{"compound": "orthorhombic YFeO3", "method": "r²SCAN", "cohesive energy (E_c) [eV/atom]": 6.27}
{"compound": "C15 ScAl2", "space_group": "Fd-3m", "method": "r²SCAN", "cohesive energy (E_c) [eV/atom]": 4.27}
{"compound": "Na2Ga2GeS6", "space_group": "Fdd2", "method": "r2SCAN+rVV10", "cohesive energy (E_c) [eV/atom]": 3.77}
{"compound": "LiBaB9O15", "space_group": "R-3c", "method": "r²SCAN", "cohesive energy (E_c) [eV/atom]": 6.59}
{"compound": "cubic TiC", "method": "r2SCAN+rVV10", "cohesive energy (E_c) [eV/atom]": 7.33, "experiment": "cohesive energy = 7.33 eV per atom (NaCl type)"}
{"compound": "CoF2", "space_group": "P4_2/mnm", "method": "r2SCAN+rVV10", "cohesive energy (E_c) [eV/atom]": 4.51, "experiment": "cohesive energy = 4.37 eV per atom (heats of formation)"}
{"compound": "wurtzite-stannite Cu2MgSiS4", "method": "r²SCAN", "cohesive energy (E_c) [eV/atom]": 4.09}
{"compound": "EuCdGeS4", "space_group": "Ama2", "method": "r²SCAN", "cohesive energy (E_c) [eV/atom]": 3.85}
{"compound": "CdSb-type ZnAs", "method": "r²SCAN", "cohesive energy (E_c) [eV/atom]": 2.36}
{"compound": "VCo3", "space_group": "P6_3/mmc", "method": "r2SCAN+rVV10", "cohesive energy (E_c) [eV/atom]": 5.03}
{"compound": "LaTi2Al20", "space_group": "Fd-3m", "method": "r2SCAN+rVV10", "cohesive energy (E_c) [eV/atom]": 4.11}
{"compound": "ZrPt", "space_group": "Cmcm", "method": "r²SCAN", "cohesive energy (E_c) [eV/atom]": 6.88}
{"compound": "layered perovskite Sr2RuO4", "method": "r²SCAN", "cohesive energy (E_c) [eV/atom]": 5.38}
{"compound": "spinel Co3S4", "system": "using the r²SCAN-relaxed structure", "method": "RPA", "cohesive energy (E_c) [eV/atom]": 3.85}
{"compound": "Ba2GaSe4", "space_group": "P2_1/c", "method": "r2SCAN+rVV10", "cohesive energy (E_c) [eV/atom]": 4.30}
{"compound": "EuZnGeS4", "space_group": "Fddd", "method": "r²SCAN", "cohesive energy (E_c) [eV/atom]": 3.89}
{"compound": "LuIr2", "space_group": "Fd-3m", "method": "r2SCAN+rVV10", "cohesive energy (E_c) [eV/atom]": 7.46}
{"compound": "SrSeO4", "space_group": "P21/c", "method": "r2SCAN+rVV10", "cohesive energy (E_c) [eV/atom]": 4.59}
{"compound": "CsCl-type CsBr", "space_group": "Pm-3m", "method": "r²SCAN", "cohesive energy (E_c) [eV/atom]": 3.03, "experiment": "cohesive energy = 143.4 kcal/mol, or 3.109 eV per atom (298 K)"}
{"compound": "BiVO2(SeO3)2", "space_group": "P2_1/c", "method": "r²SCAN", "cohesive energy (E_c) [eV/atom]": 4.30}
{"compound": "lead hexaferrite (PbFe12O19)", "method": "r²SCAN", "cohesive energy (E_c) [eV/atom]": 5.16}
{"compound": "Cs2MgSn3Se8", "space_group": "P212121", "method": "r²SCAN", "cohesive energy (E_c) [eV/atom]": 3.25}
{"compound": "RbClO3", "space_group": "R3m", "method": "r²SCAN", "cohesive energy (E_c) [eV/atom]": 2.92}
{"compound": "1T-SnSe2", "space_group": "P-3m1", "system": "structure from r2SCAN with the rVV10 vdW correction", "method": "RPA", "cohesive energy (E_c) [eV/atom]": 3.12, "experiment": "cohesive energy = 3.03 eV per atom (heats of formation)"}
{"compound": "VCl3", "space_group": "R-3", "method": "r2SCAN+rVV10", "cohesive energy (E_c) [eV/atom]": 3.91, "experiment": "cohesive energy = 3.76 eV per atom (heats of formation)"}
{"compound": "rhombohedral Ni3S2", "method": "r²SCAN", "cohesive energy (E_c) [eV/atom]": 4.38, "experiment": "cohesive energy = 4.3 eV per atom"}
{"compound": "Co3Al2Si3O12", "space_group": "Ia-3d", "method": "r2SCAN+rVV10", "cohesive energy (E_c) [eV/atom]": 6.12}
{"compound": "LaRhO3", "space_group": "Pnma", "method": "r2SCAN+rVV10", "cohesive energy (E_c) [eV/atom]": 6.17}
{"compound": "Sr2Nb2O7", "space_group": "Cmc21", "method": "r²SCAN", "cohesive energy (E_c) [eV/atom]": 6.50}
{"compound": "BiSeI", "space_group": "Pnma", "method": "r²SCAN", "cohesive energy (E_c) [eV/atom]": 2.50}
{"compound": "Ba3MgSb2O9", "space_group": "P63/mmc", "method": "r2SCAN+rVV10", "cohesive energy (E_c) [eV/atom]": 5.26}
{"compound": "orthorhombic BaBr2", "space_group": "Pnma", "system": "on the r2SCAN+rVV10 structure", "method": "diffusion Monte Carlo", "cohesive energy (E_c) [eV/atom]": 4.22, "experiment": "cohesive energy = 3.97 eV per atom"}